Calculated properties

YSc<sub>2</sub>Hf<sub>3</sub>N<sub>6</sub> [#12] | PET-OMAD-S (machine-learned potential) | Voigt–Reuss–Hill shear modulus: 157.9 GPa | Young's modulus (Voigt–Reuss–Hill average): 384.1 GPa | Poisson's ratio from the Hill-averaged bulk and shear moduli: 0.216 | longitudinal wave velocity of the polycrystalline aggregate: 6.799 km/s | aggregate shear-wave velocity V<sub>S</sub>: 4.093 km/s | Debye temperature from elastic wave velocities: 593.3 K
ZnSe [#139] | DFT-HSE06 (remark: doubtful) | computed energy gap: 0.47 eV; vs lab value: ZnSe (cubic, F-43m): band gap 2.8 eV
Cs<sub>2</sub>AuBi [#63] | DFT-HSE06 | computed energy gap: 1.53 eV
HfSiO<sub>4</sub> [#141] | HSE06+BSE | lowest direct exciton binding energy: 1.024 eV | energy of the lowest optically active exciton: 6.606 eV | n(589 nm) with excitonic effects: 2.018
PbAg<sub>2</sub>GeS<sub>3</sub>Se [#4] | PET-OMat-S (machine-learned potential) | E<sub>f</sub>: -0.30 eV/atom
BaSiF [#166] | vdW-DF-cx (remark: doubtful: the gap is so narrow that the bands may be crossed or inverted) | computed energy gap: 0.06 eV
Ti2MoCu6 [P6/mmm], at 4.5 GPa | SCAN+rVV10 | D(E) averaged from about 0.2 eV below to about 0.2 eV above E<sub>F</sub>: 0.341 states/eV per atom
TaNb<sub>2</sub>Ni<sub>2</sub>Al<sub>7</sub> [#8] | SCAN (remark: doubtful: it includes the strain energy of another functional's geometry) | E<sub>f</sub>: -0.31 eV/atom
C3Si [Pmma] | GFN1-xTB (tight binding) | computed minimum direct band gap: 2.014 eV
PdS<sub>5</sub> [#12] | WC (remark: doubtful: it includes the strain energy of another functional's geometry) | E<sub>f</sub>: -0.04 eV/atom
C<sub>4</sub>H<sub>9</sub>N [#14], +4.5% shear deformation between [100] and [010] | r2SCAN+rVV10 | E<sub>strain</sub>: 0.332 meV atom⁻¹ | shearing stress (τ): 0.300 GPa
tetragonal Mo<sub>2</sub>B [#140], uniaxial strain ε = +0.5% along [001] | vdW-DF3-opt1 | D(E) averaged from about 0.2 eV below to about 0.2 eV above E<sub>F</sub>: 0.706 states/eV per atom
YPd [#62] | rVV10 | E<sub>f</sub>: -0.91 eV/atom; vs lab value: YPd (phase not stated): formation enthalpy -190 kJ/mol (298 K, high temperature calorimetry)
Fe14AlSi [Cmmm] | DFT-PBEsol | D(E) averaged from about 0.4 eV below to about 0.4 eV above E<sub>F</sub>: 0.998 states/eV per atom | spin polarization P close to the Fermi level: 14.00 % | Voigt–Reuss–Hill shear modulus: 99.29 GPa | Young's modulus (Voigt–Reuss–Hill average): 253.7 GPa | largest local magnetic moment (spin contribution): 2.311 μB | Poisson's ratio from the Hill-averaged bulk and shear moduli: 0.278
Sc<sub>2</sub>H<sub>2</sub>ClBr<sub>3</sub> [#156] | PET-MAD-S 1.6+D3(BJ) (machine-learned potential) (remark: without LO-TO splitting) | highest Γ-point phonon frequency: 1111 cm-1
Cu3SbSe4 [I-42m], -2.25% biaxial strain in the (110) plane | DFT-PBEsol | D(E) averaged from about 0.2 eV below to about 0.2 eV above E<sub>F</sub>: 0.330 states/eV per atom | E<sub>strain</sub>: 7.002 meV atom⁻¹ | average in-plane stress (tensile positive): -2.117 GPa